Simulation summary

Calculations on Hf substituting for Ta (6-fold site) in Ta2VN3 (space group P-6) (25% Hf) with r²SCAN yield a DOS within ~0.4 eV of EF of 0.182 states/eV per atom.